DFT results

gas-phase reaction Rh(iPr-amd)(CO)2 → Rh(iPr-amd)(CO) + CO, iPr-amd: N,N'-diisopropylacetamidinato by a collision-limit estimate on PBE0-D3(BJ) (remark: not checked against measurements) -> maximum possible log10 k∞ at 200 °C, k∞ in s⁻¹ -7.0, maximum possible log10 k∞ at 300 °C, k∞ in s⁻¹ -2.6, maximum possible log10 k∞ at 400 °C, k∞ in s⁻¹ 0.5
the reaction MoO(OH)Br2* → MoOBr2* + OH* on Mo(321) by rev-vdW-DF2 (remark: further bonds break past the saddle) -> Mo-O separation at the saddle point for the dissociating bond 2.45 Å, TS imaginary mode frequency with a frozen slab (absolute value) 182 cm-1, net adsorbate charge at the transition state from Bader analysis -1.92 e, zero-point energy contribution to the forward activation barrier -0.04 eV
Ta2N [P-31m], Si migration by the vacancy mechanism, on Ta's site, paired with a vacancy of Ta by PBEsol on r2SCAN geometries (remark: the same calculation in r2SCAN missed its lab check) -> diffusion activation energy at constant vacancy concentration 2.54 eV
amorphous In-Zn oxide (In:Zn = 1:2), In atom (bonded to 5 O at 2.05 to 2.59 Å), defect-free, quenched sample 2 by LAK on r2SCAN geometries (remark: such values missed their lab check, which had only other elements; a learned potential made the glass) -> C_Q(¹¹⁵In) 278 MHz
clean (110) surface of tungsten, reaction SiH2(NEt2)2 → SiH(NEt2)2* + H* (SiH2(NEt2)2 = bis(diethylamino)silane), 1.13 nm² supercell by optB88-vdW//r2SCAN+rVV10 (remark: not checked against measurements) -> energy change of reaction from isolated reactants to adsorbed products -3.62 eV
gas-phase reaction Te(OtBu)2 + NH3 → Te(NH2)(OtBu) + tBuOH by PBE0-D3(BJ) (remark: not checked against measurements; the barrier from the reactants' complex may be much higher) -> enthalpy of activation, ΔH‡, at T = 298 K for a single step, with separated reactants as the zero of enthalpy 77.7 kJ mol⁻¹, entropic term ΔS‡ of the one-step barrier at 298 K and 1 bar, measured from separated reactants -154 J/(mol K)
hybrid organosilica glass (SiCOH) with CH2 substituted for one in four bridging oxygens (simulation cell Si32C16O48H32), one N2 molecule, bottleneck in one cell, ring of 7 Si + 1 C + 6 O, center 1.53 Å from the closest atom of the pristine glass, closest contact d(N–H) = 2.38 Å by transition-state theory on r2SCAN+rVV10 (remark: not checked against measurements; the glass is a bond-switching model; the top is approximate, as no saddle converged; uncertain by an order of magnitude or more; a real film may be far more permeable) -> log₁₀[P/(mol m⁻¹ s⁻¹ Pa⁻¹)] (that cell, dilute gas, 25 °C) -31.5, log₁₀[P/(mol m⁻¹ s⁻¹ Pa⁻¹)] (that cell, dilute gas, 200 °C) -25.5, log₁₀[P/(mol m⁻¹ s⁻¹ Pa⁻¹)] (that cell, dilute gas, 400 °C) -22.3
cubic Al2Au [Fm-3m], V_Al–F complex, F coordinated by 1 Al, vacancy formation energy included, F referenced to gas-phase F2 and removed Al to elemental Al by r2SCAN+rVV10 on rescaled r2SCAN geometries (remark: not checked against measurements; it has a very soft mode at the vacancy, so its vibrations are rough) -> dissolution energy with r2SCAN zero-point correction -0.85 eV
wurtzite ZnO with Na on 25% of the cation sites and Ga on 25% of the cation sites, stress-free, one quasi-random Zn24Na12Ga12O48 cell, lowest unconstrained path found for polarization reversal in 48 formula units by r2SCAN+rVV10 -> saddle-point volume per cation site 24.96 Å³, c/a at the transition state 1.536, theoretical electronic band gap (at the transition state) 0.85 eV
4H-SiC (P63mc) with Ge on 1.56% of the Si sites (7.6×10²⁰ cm⁻³), periodic array of neutral dopants, site beside 4 C (hexagonal), at the undoped r2SCAN lattice, site symmetry 3m, no spin-orbit coupling by LAK on r2SCAN geometries (remark: not checked against measurements; another form is close in energy, and other methods may prefer it) -> number of free carriers per dopant atom in the host bands 0.00
OH_ads → H_ads + O_ads on the Si termination of C49-TiSi2(021) (unit cell with a < c < b) by harmonic transition-state theory on optB88-vdW//rev-vdW-DF2 (remark: the same calculation in rev-vdW-DF2 missed its lab check on barriers) -> log10(kf/s⁻¹) at 200 °C 5.6, log10(kf/s⁻¹) at 300 °C 6.9, log10(kf/s⁻¹) at 400 °C 7.8, log10 of the backward rate constant in site⁻¹ s⁻¹ at 300 °C and unit coverages 2.0
the reaction Al(C2H5)3* + CoCl2* → Al(C2H5)3Cl* + CoCl* on Al/Co-terminated CoAl(110) by harmonic transition-state theory on r2SCAN+rVV10//rev-vdW-DF2 (remark: the same calculation in rev-vdW-DF2 missed its lab check on barriers; the energy of spin polarization is rev-vdW-DF2's; the program warned about an electronic state; may be too high, as its change with spin is borrowed; only an estimate, as no saddle converged; the slab's lower magnetic state isn't used) -> log10 of the backward rate constant in site⁻¹ s⁻¹ at 300 °C and unit coverages 11.2